a slab model of the tetragonal Hf0.5Zr0.5O2 (100) surface (P42/nmc, free-standing, 8 cation layers) (indexed on a 3.6 × 3.6 × 5.2 Å cell, Hf and Zr in alternate planes, with 4 H2O taken up on each face per 37 Å² cell) was studied in LDA on r2SCAN+rVV10 geometries (remark: the same calculation in r2SCAN+rVV10 missed its lab check; rough, as the bare film leaves this phase), where its energy of adsorption on the initially bare film, per H2O (negative when energetically favoured) equals -1.395 eV.

a free-standing (001) slab of polar orthorhombic (Pca21) ZrO2 with 6 cation layers (polar axis c, with 2 HF taken up on each face per 27 Å² cell, faces named by its polarization as cut) was studied in LDA on r2SCAN+rVV10 geometries (remark: not checked against measurements; the film left that phase as it relaxed, and what it became depends on the search; rough, as the bare film leaves this phase), where its energy of adsorption on the initially bare film, per HF (negative when energetically favoured) equals -2.672 eV.

Within r2SCAN on r2SCAN+rVV10 geometries, a free-standing (001) slab of polar orthorhombic (Pca21) HfO2 with 6 cation layers (polar axis c, with 2 H2O taken up on each face and 1 × (H⁺ taken off on the positive face and H⁺ added on the negative face) per 26 Å² cell) (remark: not checked against measurements; rough, as the bare film leaves this phase) is found to have a reaction energy per cell of the bare film taking up H2O (negative when exothermic) of -5.872 eV.

Within HSE06 on r2SCAN+rVV10 geometries, a free-standing (0001) film of 3 cation layers cut from wurtzite (P63mc) AlN (2×2 cell, with 3 × (F⁻ added on the positive face and H⁺ added on the negative face) per 33 Å² cell) (remark: not checked against measurements; rough, as the bare film leaves this phase) is found to have a ΔE per surface charge pair added by HF uptake, vs. the bare slab (negative if favorable) of -2.557 eV.